α-cristobalite SiO<sub>2</sub>(101) with OSi(CH3)3 and OH surface densities of 2.4 and 2.4 nm⁻², respectively, band of the Si-O stretch of OH bonded to Si (mixed with the motion of the slab's own bonds; 4 modes per cell), 1.6 nm² cell
functional: r2SCAN+rVV10
remark: such values missed their lab check in r2SCAN+rVV10; one of several forms of this termination
harmonic vibrational frequency of the band's lowest mode: 955 cm-1
position of the band's highest-lying mode in the harmonic approximation: 964 cm-1

reaction Mo((CH3)3CN)2(N(CH3)2)2* + H* → Mo((CH3)3CN)2(N(CH3)2)* + HN(CH3)2* on Si-terminated Mo3Si(110)
functional: harmonic transition-state theory on RPBE//rev-vdW-DF2
remark: a lower path, on which other bonds change too, may exist
log10(k<sub>f</sub>/s⁻¹) at 200 °C, per site at unit coverages: 4.4
log10(k<sub>f</sub>/s⁻¹) at 300 °C, per site at unit coverages: 6.2
log10(k<sub>f</sub>/s⁻¹) at 400 °C, per site at unit coverages: 7.5
lg(k<sub>rev</sub>/s⁻¹) at 300 °C, site-normalised, unit coverages: -7.3

Al<sub>2</sub>O<sub>3</sub> (aluminum(III) oxide), O PKA, corundum structure, bonded to 4 Al, 190-atom cell at 0 K, kicked along [-0.57 1 -0.43 -0.25], 48° from pointing at a bonded neighbour, on a line that passes 1.1 Å from the O atom 4.5 Å ahead, one trajectory after a recoil of 32.6 eV
functional: r2SCAN molecular dynamics
residual Al vacancy count: 0.00
residual O vacancy count: 1
total number of atoms left in interstitial, off-lattice or antisite positions: 2
like-atom replacement count: 0.00
final displacement of the primary knock-on atom: 4.2 angstrom

bare (111)-oriented copper surface, Cl atom (in Cl3MoO; bonded to Mo, and to Cu of the surface; one of 2 alike) of the adsorbed product of the step MoOCl4 → MoOCl3* + Cl*, coverage 1.14 per nm²
functional: r2SCAN ΔSCF on r2SCAN+rVV10 geometries
remark: not checked against measurements; may be in another magnetic state; the product may have lower forms
chemical shift of the chlorine 2p3/2 binding energy relative to chlorine bonded to molybdenum in MoOCl<sub>4</sub> vapour, corrected by adding the work function of the adsorbate-free surface: -2.68 eV
initial-state Cl 2p3/2 chemical shift referenced to Mo-bonded Cl in the free MoOCl<sub>4</sub> molecule, after adding the surface's pre-adsorption work function: -0.48 eV
final-state component ΔE<sub>final</sub> of the Cl 2p3/2 shift from Cl bonded to Mo in MoOCl<sub>4</sub> gas, after addition of the work function of the surface without adsorbate: -2.20 eV

the gas-phase dissociative ionization e⁻ + MnH(CO)5 → MnH(CO)4⁺ + CO + 2 e⁻
functional: ωB97M-V//ωB97X-D3(BJ)
remark: not checked against measurements; far from the other functionals; a ground state's spin is unsure
E<sub>th</sub> (thermochemical, 0 K): 9.37 eV

OsAl (Pm-3m), H migration by the interstitial mechanism, no tunneling, under 1 bar of H2, as if the solution stayed dilute and no compound formed
functional: r2SCAN+rVV10 + harmonic transition-state theory on rescaled r2SCAN geometries and vibrations
remark: not checked against measurements
log₁₀[Φ/(atoms m⁻¹ s⁻¹)] at 100 °C: 8.4
log₁₀[Φ/(atoms m⁻¹ s⁻¹)] at 400 °C: 13.3
log₁₀[Φ/(atoms m⁻¹ s⁻¹)] at 800 °C: 15.6

gas-phase reaction WOF4 → WF4 + O
functional: r2SCAN+rVV10//PBE0-D3(BJ)
remark: not checked against measurements
Δ<sub>r</sub>H(298 K): 727.6 kJ/mol

the reaction Mo(NH2)F* → Mo(NH)F* + H* on Mo/N-terminated β-Mo2N(001)
functional: optB88-vdW//rev-vdW-DF2
remark: the same calculation in rev-vdW-DF2 missed its lab check; the program warned about an electronic state
activation energy from the adsorbed reactant: 1.17 eV